First-principles data

Formula & System & Theory & Remark & Result \\
\hline
(100) HfF4 & ligand transfer F* + GeCl4 → Cl* + GeFCl3, which hands Cl to a top Hf atom (originally bonded to 6 F), cell area 1.52 nm² & transition-state theory on rev-vdW-DF2//r2SCAN+rVV10 & r2SCAN+rVV10 missed its lab check on barriers; the products lie above the transition state & log10 of the reaction rate per free site (s⁻¹) from the gas at 1 Torr and 150 °C -3.4; log10 of the reaction rate per free site (s⁻¹) from the gas at 1 Torr and 250 °C -2.8; log10 of the reaction rate per free site (s⁻¹) from the gas at 1 Torr and 350 °C -2.3; log10(k/s⁻¹) from the adsorbed state at 150 °C 4.3; log10(k/s⁻¹) from the adsorbed state at 250 °C 5.7; log10(k/s⁻¹) from the adsorbed state at 350 °C 6.7 \\
Si0.5Ge0.5(100)-2×1 with one Cl saturating the dangling bond of each dimer atom & etch step (*Ge)2(*GeCl)SiCl + HCl(g) → (*Ge)2SiCl2 + *GeHCl (HCl breaking the Si-Ge dimer bond), Si site, starting coordination 1 Cl (2.04 Å) + 3 Ge (2.38, 2.39, 2.46 Å), rupture of the 2.46 Å bond, lateral cell area 1.22 nm² & transition-state theory on HSE06-D3(BJ)//r2SCAN+rVV10 & r2SCAN+rVV10 missed its lab check on barriers; one random arrangement of the alloy & log10 of the reaction rate per free site in s⁻¹ from the gas phase at 1 Torr and 25 °C -23.6; log10 of the reaction rate per free site in s⁻¹ from the gas phase at 1 Torr and 250 °C -12.2; log10 of the reaction rate per free site in s⁻¹ from the gas phase at 1 Torr and 600 °C -6.0; log10(k/s⁻¹) for barrier crossing from the adsorbed state at 25 °C -17.3; log10(k/s⁻¹) for barrier crossing from the adsorbed state at 250 °C -4.9 \\
Si(110) surface with all other surface sites capped by H & reaction PH3(g) → PH2* + H* (dissociative adsorption) at two bonded surface atoms (bare Si and bare Si), surface supercell of 1.25 nm² & transition-state theory on HSE06-D3(BJ)//r2SCAN+rVV10 with a CCSD(T) cluster correction & r2SCAN+rVV10 missed its lab check on barriers & log10 of the reaction rate per free site in s⁻¹ from the gas at 1 Torr and 400 °C 3.8; log10 of the reaction rate per free site in s⁻¹ from the gas at 1 Torr and 600 °C 3.5; log10 of the reaction rate per free site in s⁻¹ from the gas at 1 Torr and 800 °C 3.3; log10 of the reaction rate per free site in s⁻¹ from the gas at 1 Torr and 1000 °C 3.2; log10(k/s⁻¹) from the adsorbed state at 400 °C 7.5; log10(k/s⁻¹) from the adsorbed state at 600 °C 8.7 \\
α-quartz SiO2(10-10) with 7.6 vicinal silanols per nm² & reaction O-H* + HfCl4 → O-HfCl3* + HCl (first ligand exchange), 1.31 nm² cell & transition-state theory on RPBE//r2SCAN+rVV10 & r2SCAN+rVV10 missed its lab check on barriers; a lower path may exist & log10 of the reaction rate per free site in s⁻¹ from the gas at 1 Torr and 100 °C -11.4; log10 of the reaction rate per free site in s⁻¹ from the gas at 1 Torr and 200 °C -8.7; log10 of the reaction rate per free site in s⁻¹ from the gas at 1 Torr and 300 °C -6.9; log10 of the reaction rate per free site in s⁻¹ from the gas at 1 Torr and 400 °C -5.6 \\
hydroxylated m-ZrO2(-111), OH_br density = 4.5 nm⁻² (br = bridging) & reaction O-Zr(NEtMe)3* + H2O → O-Zr(NEtMe)2(OH)* + HNEtMe (co-reactant's ligand exchange; following O-H* + Zr(NEtMe)4 → O-Zr(NEtMe)3* + HNEtMe; the grafted Zr is bonded to two O of the surface), surface supercell of 1.33 nm² & transition-state theory on ωB97M-V//r2SCAN+rVV10 & r2SCAN+rVV10 missed its lab check on barriers; the barrier may be largely the molecule's release from another site & log10 of the reaction rate per free site in s⁻¹ from the gas at 1 Torr and 300 °C 2.5; log10 of the reaction rate per free site in s⁻¹ from the gas at 1 Torr and 400 °C 2.4; log10(k/s⁻¹) from the adsorbed state at 100 °C -1.1; log10(k/s⁻¹) from the adsorbed state at 200 °C 1.8; log10(k/s⁻¹) from the adsorbed state at 300 °C 3.8; log10(k/s⁻¹) from the adsorbed state at 400 °C 5.1 \\
clean GaAs(001)-c(4×4)β & reaction PH3(g) → PH2* + H* (dissociative adsorption) at the two atoms of one dimer (bare As and bare As), the dimer is the middle one of its block, 1.28 nm² cell & transition-state theory on RPBE//r2SCAN+rVV10 & r2SCAN+rVV10 missed its lab check on barriers & log10 of the reaction rate per free site in s⁻¹ from the gas at 1 Torr and 400 °C -12.5; log10 of the reaction rate per free site in s⁻¹ from the gas at 1 Torr and 550 °C -9.6; log10 of the reaction rate per free site in s⁻¹ from the gas at 1 Torr and 700 °C -7.6 \\
fluorinated ZnO(10-10) in the wurtzite structure, 11.9×10¹⁴ F/cm² & ligand transfer F* + SiCl4 → Cl* + SiFCl3, which hands Cl to a top Zn atom (originally bonded to 4 F and 1 O; already with 1 Cl in place of as many F), cell area 1.34 nm² & transition-state theory on ωB97M-V//r2SCAN+rVV10 & r2SCAN+rVV10 missed its lab check on barriers; the surface is metastable, as it has a lower form & log10 of the reaction rate per free site (s⁻¹) from the gas at 1 Torr and 150 °C -0.1; log10 of the reaction rate per free site (s⁻¹) from the gas at 1 Torr and 250 °C 0.1; log10 of the reaction rate per free site (s⁻¹) from the gas at 1 Torr and 350 °C 0.3; log10(k/s⁻¹) from the adsorbed state at 150 °C 5.1; log10(k/s⁻¹) from the adsorbed state at 250 °C 6.4; log10(k/s⁻¹) from the adsorbed state at 350 °C 7.2 \\
Ru(0001) at zero adsorbate coverage & etch step HF(g) → F (on 3 Ru) + H (on 3 Ru) (HF breaking its H-F bond), cell area 1.01 nm² & transition-state theory on rev-vdW-DF2//r2SCAN+rVV10 & not checked against measurements & log10 of the reaction rate per free site (s⁻¹) from the gas at 1 Torr and 25 °C 2.8; log10 of the reaction rate per free site (s⁻¹) from the gas at 1 Torr and 250 °C 3.0; log10 of the reaction rate per free site (s⁻¹) from the gas at 1 Torr and 600 °C 3.3; log10(k/s⁻¹) from the adsorbed state at 25 °C 8.7; log10(k/s⁻¹) from the adsorbed state at 250 °C 10.1 \\
(0001) face of beta-Si3N4 carrying 6.0 OH and 6.0 NH groups per square nanometer & etch step (*N)2(*NH)Si(OH) + HF(g) → (*N)(*NH)SiF(OH) + *NH (HF breaking the Si-N back bond (to *N), with a neighbouring group of the surface as the proton's relay), in-plane cell area of 1.50 nm² & transition-state theory on RPBE//r2SCAN+rVV10 & r2SCAN+rVV10 missed its lab check on barriers; the surface is metastable, as it has a lower form & log10 of the reaction rate per free site in s⁻¹ from the gas phase at 1 Torr and 25 °C -19.4; log10 of the reaction rate per free site in s⁻¹ from the gas phase at 1 Torr and 250 °C -10.1; log10 of the reaction rate per free site in s⁻¹ from the gas phase at 1 Torr and 600 °C -5.1; log10(k/s⁻¹) for barrier crossing from the adsorbed state at 25 °C -13.2; log10(k/s⁻¹) for barrier crossing from the adsorbed state at 250 °C -2.2 \\
H-covered GaN(0001) surface & reaction NH3(g) + H* → NH2* + H2(g) (exchange with a surface group; the molecule's H atom bonds to the surface group's H atom, and the rest of the molecule stays on the surface) at a surface Ga atom, H coverage of 3/4 monolayer, surface supercell of 1.05 nm² & transition-state theory on r2SCAN+rVV10 & not checked against measurements & log10 of the reaction rate per free site in s⁻¹ from the gas at 1 Torr and 900 °C 4.9; log10 of the reaction rate per free site in s⁻¹ from the gas at 1 Torr and 1100 °C 4.8; log10(k/s⁻¹) from the adsorbed state at 700 °C 5.5; log10(k/s⁻¹) from the adsorbed state at 900 °C 7.0; log10(k/s⁻¹) from the adsorbed state at 1100 °C 8.0 \\
AlF3 (amorphous) & ligand transfer F* + Al(CH3)3 → CH3* + AlF(CH3)2, which hands CH3 to a top Al atom (originally bonded to 5 F), cell area 1.39 nm² & transition-state theory on HSE06-D3(BJ)//r2SCAN+rVV10 & r2SCAN+rVV10 missed its lab check on barriers; a higher saddle may lie on the way; one site of one small amorphous model; the products lie above the transition state & log10 of the reaction rate per free site (s⁻¹) from the gas at 1 Torr and 350 °C 4.2; log10(k/s⁻¹) from the adsorbed state at 150 °C 11.0; log10(k/s⁻¹) from the adsorbed state at 250 °C 11.4; log10(k/s⁻¹) from the adsorbed state at 350 °C 11.6 \\
clean germanium (001) 2×1 surface under an equibiaxial in-plane strain of +1.5% & reaction Ge2H6(g) → GeH3* + GeH3* (dissociative adsorption; the two halves go to the two atoms of one dimer) at whichever two nearby dimer atoms give the lowest path (bare Ge and bare Ge), surface supercell of 2.64 nm² & transition-state theory on r2SCAN+rVV10 & this method missed its lab check on barriers; a lower path may exist & log10 of the reaction rate per free site in s⁻¹ from the gas at 1 Torr and 300 °C 0.7; log10 of the reaction rate per free site in s⁻¹ from the gas at 1 Torr and 400 °C 0.9; log10 of the reaction rate per free site in s⁻¹ from the gas at 1 Torr and 500 °C 1.0; log10(k/s⁻¹) from the adsorbed state at 300 °C 6.7; log10(k/s⁻¹) from the adsorbed state at 400 °C 7.6; log10(k/s⁻¹) from the adsorbed state at 500 °C 8.3 \\
clean (0001) facet of α-Al2O3 & etch step Cl2(g) → Cl (on 1 Al) + Cl (on 1 O) (Cl2 breaking its Cl-Cl bond), cell area 1.37 nm² & transition-state theory on r2SCAN+rVV10 & not checked against measurements & log10 of the reaction rate per free site (s⁻¹) from the gas at 1 Torr and 250 °C 4.3; log10 of the reaction rate per free site (s⁻¹) from the gas at 1 Torr and 600 °C 3.6; log10(k/s⁻¹) from the adsorbed state at 25 °C 5.7; log10(k/s⁻¹) from the adsorbed state at 250 °C 8.5; log10(k/s⁻¹) from the adsorbed state at 600 °C 10.1 \\
otherwise H-covered 4H-SiC(000-1) with bilayer steps & reaction SiH3CH3(g) → SiH2CH3* + H* (dissociative adsorption; SiH2CH3 goes to the C atom and H to the Si atom) at an atom of a step's edge and the lower terrace's nearest (bare Si and bare C), 2.62 nm² cell & transition-state theory on HSE06-D3(BJ)//r2SCAN+rVV10 & r2SCAN+rVV10 missed its lab check on barriers; a barrierless path may exist; a lower path may exist; the saddle may be that of another motion & log10 of the reaction rate per free site in s⁻¹ from the gas at 1 Torr and 1350 °C 4.3; log10 of the reaction rate per free site in s⁻¹ from the gas at 1 Torr and 1600 °C 4.1 \\
otherwise clean GaP(001) with the (2×4) mixed-dimer reconstruction & reaction H2(g) + CH3* → H* + CH4(g) (exchange with a surface group; the molecule's H atom bonds to the surface group's C atom, and the rest of the molecule stays on the surface) at a surface Ga atom, next to an H-covered P atom, in-plane cell area 2.36 nm² & transition-state theory on rev-vdW-DF2//r2SCAN+rVV10 & not checked against measurements & log10 of the reaction rate per free site in s⁻¹ from the gas at 1 Torr and 400 °C -9.0; log10 of the reaction rate per free site in s⁻¹ from the gas at 1 Torr and 550 °C -6.7; log10 of the reaction rate per free site in s⁻¹ from the gas at 1 Torr and 700 °C -5.0 \\
GaF3(01-12) at its fivefold site & ligand transfer F* + SiCl2(CH3)2 → Cl* + SiFCl(CH3)2, which hands Cl to a top Ga atom (originally bonded to 5 F), 2.01 nm² cell & transition-state theory on ωB97M-V//r2SCAN+rVV10 & r2SCAN+rVV10 missed its lab check on barriers & log10 of the reaction rate per free site (s⁻¹) from the gas at 1 Torr and 350 °C 4.4; log10(k/s⁻¹) from the adsorbed state at 150 °C 7.1; log10(k/s⁻¹) from the adsorbed state at 250 °C 8.1; log10(k/s⁻¹) from the adsorbed state at 350 °C 8.8 \\
amorphous HfO2 with 6.7 F per nm² & ligand transfer F* + SiCl4 → Cl* + SiFCl3, which hands Cl to a top Hf atom (originally bonded to 5 F and 1 O), 1.19 nm² cell & transition-state theory on rev-vdW-DF2//r2SCAN+rVV10 & r2SCAN+rVV10 missed its lab check on barriers; one patch of a glass that a learned potential made; the surface is metastable, as it has a lower form & log10 of the reaction rate per free site (s⁻¹) from the gas at 1 Torr and 150 °C -4.0; log10 of the reaction rate per free site (s⁻¹) from the gas at 1 Torr and 250 °C -3.2; log10 of the reaction rate per free site (s⁻¹) from the gas at 1 Torr and 350 °C -2.6; log10(k/s⁻¹) from the adsorbed state at 150 °C 2.2; log10(k/s⁻¹) from the adsorbed state at 250 °C 4.0; log10(k/s⁻¹) from the adsorbed state at 350 °C 5.2 \\
H-covered InP(001)-2×2 & reaction CH3(g) + H* → CH4(g) (abstraction by a radical) at a surface P atom, one H on each dimer, 1.39 nm² cell & transition-state theory on RPBE//r2SCAN+rVV10 & r2SCAN+rVV10 missed its lab check on barriers & log10 of the reaction rate per free site in s⁻¹ from the gas at 1 Torr and 400 °C 3.6; log10 of the reaction rate per free site in s⁻¹ from the gas at 1 Torr and 550 °C 3.8; log10 of the reaction rate per free site in s⁻¹ from the gas at 1 Torr and 700 °C 4.0 \\